First-principles data

G0W0@r²SCAN (with r²SCAN's spin-orbit coupling added) gives Na3LuSb2F12 (P3) a calculated least direct gap by G0W0 with spin-orbit coupling of 7.72 eV and a calculated excess of the least direct gap over the band gap by G0W0 with spin-orbit coupling of 0.16 eV.

G0W0@r²SCAN (with r²SCAN's spin-orbit coupling added) predicts that BaPb2S3 (Pmmn) has a calculated least direct gap by G0W0 with spin-orbit coupling of 1.80 eV and a calculated excess of the least direct gap over the band gap by G0W0 with spin-orbit coupling of 0.01 eV.

G0W0@r²SCAN (with r²SCAN's spin-orbit coupling added) predicts that LiSbP2Se6 (R-3, no. 148) has a calculated least direct gap by G0W0 with spin-orbit coupling of 2.31 eV and a calculated excess of the least direct gap over the band gap by G0W0 with spin-orbit coupling of 0.11 eV.

G0W0@r²SCAN (with r²SCAN's spin-orbit coupling added) predicts that YGaS3 (R3m) has a calculated least direct gap by G0W0 with spin-orbit coupling of 2.20 eV and a calculated excess of the least direct gap over the band gap by G0W0 with spin-orbit coupling of 0.00 eV.

G0W0@r²SCAN (with r²SCAN's spin-orbit coupling added) predicts that Na2ZrTeO6 (P21/c) has a calculated least direct gap by G0W0 with spin-orbit coupling of 5.43 eV and a calculated excess of the least direct gap over the band gap by G0W0 with spin-orbit coupling of 0.00 eV.

G0W0@r²SCAN (with r²SCAN's spin-orbit coupling added) gives Sr2YSbO6 (R-3, no. 148) a calculated least direct gap by G0W0 with spin-orbit coupling of 6.62 eV and a calculated excess of the least direct gap over the band gap by G0W0 with spin-orbit coupling of 0.15 eV.

G0W0@r²SCAN (with r²SCAN's spin-orbit coupling added) predicts that KAuF2 (I4/mcm, no. 140) has a calculated least direct gap by G0W0 with spin-orbit coupling of 3.97 eV and a calculated excess of the least direct gap over the band gap by G0W0 with spin-orbit coupling of 0.84 eV.

G0W0@r²SCAN (with r²SCAN's spin-orbit coupling added) predicts that InGaS3 (P-3m1, no. 164) has a calculated least direct gap by G0W0 with spin-orbit coupling of 1.96 eV and a calculated excess of the least direct gap over the band gap by G0W0 with spin-orbit coupling of 0.00 eV.